First-principles data

2H-aluminum nitride, Na substituting for Al (Na(Al)), charge +2, spin 1, about C3v symmetry, nucleus: Al with 4 N at 1.86 to 1.92 Å, 1.92 Å from the atom with the most spin, mean of 3 alike; DD-PBE0 on HSE06 geometries (remark: the ground state is unsure; may be spin-contaminated); quadrupole coupling eQVzz/h of ²⁷Al: 7.19 MHz; net spin on the atom (in its Voronoi cell): -0.002 electrons
α-Al2O3 (R-3c), C on Al's site next to Zn on Al's site, charge -1, spin 1/2, about C1 symmetry, nucleus: Al with 6 O at 1.75 to 2.06 Å, 3.1 Å from the atom with the most spin; PBEsol on HSE06 geometries; quadrupole coupling eQVzz/h of ²⁷Al: -7.67 MHz; net spin on the atom (in its Voronoi cell): 0.011 electrons